Computed values

TiS (P63/mmc) by PBE -> wavenumber of the lowest-lying optical phonon at the Brillouin zone centre (negative if imaginary) 240.7 cm^-1
B2 CoGa (Pm-3m, no. 221), -3.6% uniaxial strain along [110], other dimensions held by AM05 -> wavenumber of the lowest-lying optical phonon at the Brillouin zone centre (negative if imaginary) 248.1 cm^-1
CuAu-ordered Ga2SbAs (P-4m2, no. 115), +2.25% shear strain between [110] and [001] by PBE -> wavenumber of the lowest-lying optical phonon at the Brillouin zone centre (negative if imaginary) 59.87 cm^-1
orthorhombic SnMoS4 (Imma, no. 74) by SevenNet-0 (machine-learned potential) -> wavenumber of the lowest-lying optical phonon at the Brillouin zone centre (negative if imaginary) -60.73 cm^-1
wurtzite SiGe (P63mc, no. 186) by BLYP -> wavenumber of the lowest-lying optical phonon at the Brillouin zone centre (negative if imaginary) 77.92 cm^-1
orthorhombic CsCu2I3 (Cmcm, no. 63) by PBE -> wavenumber of the lowest-lying optical phonon at the Brillouin zone centre (negative if imaginary) -31.98 cm^-1
rhombohedral NiAl (R-3m, no. 166), +1.6% biaxial strain in the (0001) plane by PBE -> wavenumber of the lowest-lying optical phonon at the Brillouin zone centre (negative if imaginary) 191.9 cm^-1
InB3P4 (P-43m) by PET-MAD-S 1.6 (machine-learned potential) -> wavenumber of the lowest-lying optical phonon at the Brillouin zone centre (negative if imaginary) 142.8 cm^-1
ZrAsBr, sheet, +4% biaxial strain in its plane by PBE -> wavenumber of the lowest-lying optical phonon at the Brillouin zone centre (negative if imaginary) 75.28 cm^-1
Mg2H2GeO5 (Imm2) by MACE-MPA-0 (machine-learned potential) -> wavenumber of the lowest-lying optical phonon at the Brillouin zone centre (negative if imaginary) 74.34 cm^-1
tetragonal Ca2ZrPbO6 (P4/mmm, no. 123) by MACE-MPA-0 (machine-learned potential) -> wavenumber of the lowest-lying optical phonon at the Brillouin zone centre (negative if imaginary) -169.1 cm^-1
tetragonal In2O3 (P-4m2, no. 115) by SevenNet-l3i5 (machine-learned potential) -> wavenumber of the lowest-lying optical phonon at the Brillouin zone centre (negative if imaginary) -103.4 cm^-1
tetragonal HfMo2VO8 (P-4m2, no. 115) by PET-OMat-S (machine-learned potential) (remark: doubtful: it relaxed to a cell whose proportions differ from the given one's by over 8%) -> wavenumber of the lowest-lying optical phonon at the Brillouin zone centre (negative if imaginary) 56.20 cm^-1
Cd3SiO (Pm-3m) by SevenNet-l3i5 (machine-learned potential) -> wavenumber of the lowest-lying optical phonon at the Brillouin zone centre (negative if imaginary) -79.91 cm^-1
trigonal Al2Cu (P-3m1, no. 164), +1.5% uniaxial strain along [1-100], other dimensions held by EAM (force field) (remark: doubtful: it relaxed to a cell whose proportions differ from the given one's by over 8%) -> wavenumber of the lowest-lying optical phonon at the Brillouin zone centre (negative if imaginary) 138.8 cm^-1
rock-salt TiC (Fm-3m), +2% biaxial strain in the (111) plane by PET-OMat-S (machine-learned potential) -> wavenumber of the lowest-lying optical phonon at the Brillouin zone centre (negative if imaginary) 433.8 cm^-1
cubic Cd3HgSe4 (P-43m, no. 215) by LDA -> wavenumber of the lowest-lying optical phonon at the Brillouin zone centre (negative if imaginary) 27.94 cm^-1
orthorhombic Pb2CGe (Pmn21, no. 31) by PET-MAD-S 1.6 (machine-learned potential) -> wavenumber of the lowest-lying optical phonon at the Brillouin zone centre (negative if imaginary) 36.26 cm^-1
cubic Sc3AlSi (Pm-3m, no. 221) by LDA -> wavenumber of the lowest-lying optical phonon at the Brillouin zone centre (negative if imaginary) 56.41 cm^-1
tetragonal KMgScN2 (P-4m2, no. 115), +2.4% uniaxial strain along [001], other dimensions held by PBEsol -> wavenumber of the lowest-lying optical phonon at the Brillouin zone centre (negative if imaginary) 46.18 cm^-1
trigonal Pb2SeTe (P3m1, no. 156) by PET-OMat-S (machine-learned potential) -> wavenumber of the lowest-lying optical phonon at the Brillouin zone centre (negative if imaginary) 29.53 cm^-1
hexagonal FeNi9 (P-6m2, no. 187) by PET-OMat-S (machine-learned potential) -> wavenumber of the lowest-lying optical phonon at the Brillouin zone centre (negative if imaginary) 41.11 cm^-1
lonsdaleite (C) by PBEsol -> wavenumber of the lowest-lying optical phonon at the Brillouin zone centre (negative if imaginary) 522.3 cm^-1
trigonal PbHfN2 (P3m1, no. 156) by PET-MAD-S 1.6+D3(BJ) (machine-learned potential) -> wavenumber of the lowest-lying optical phonon at the Brillouin zone centre (negative if imaginary) 58.61 cm^-1